Pt5GaAs (P4/mmm) / r2SCAN (remark: doubtful: two programs disagree under PBEsol) / n at 193 nm: 2.023
La3YIn4 (P4/mmm), uniaxially strained by +4.5% along [100] / PBEsol (remark: doubtful: the k-mesh, or the interpolation on it, may be too coarse) / elastic strain energy: 2.870 meV atom⁻¹ / applied uniaxial stress (σ > 0 for tension): 0.488 GPa
Ba3Be3As2PH3 (R3), biaxially strained by +2.4% in the (10-10) plane / PBEsol / computed bandgap: 1.33 eV
BaMg2Au2 (I4/mmm) / vdW-DF3-opt2 / mean atomic volume: 25.0 Å3/atom
C3I3Sb3 (R-3c), P = 3 GPa / r2SCAN+D3(BJ) / mean atomic volume: 28.4 Å3/atom
Ag8Sn3 (C2/m) / PBEsol / θD from the mean sound velocity: 188.2 K
Ba2LiAuIn4 (Amm2) / PBEsol / mean atomic volume: 27.9 Å3/atom
Si2CGe (Pmc21), -1.5% biaxial strain in the (100) plane / GFN1-xTB (tight binding) / mean atomic volume: 15.9 Å3/atom
VAu3 (Pm-3m) / SOGGA / near-Fermi-level density of states (DOS, window half-width ≈ 0.2 eV): 0.890 states/eV per atom / ⟨vF⟩: 2.834 10⁵ m/s / spin polarization around the Fermi energy: 38.76 % / largest atomic spin magnetic moment: 2.458 μ_B
V4FeIr5 (P4/mmm) / PBEsol / magnetic moment per atom: 0.22 μB/atom
elpasolite Cs2NaInBr6 / PBEsol / electron effective mass: 0.31 m_0
HfNi2Zn (P4/mmm) / PET-OMat-S (machine-learned potential) / ΔEf: -0.37 eV/atom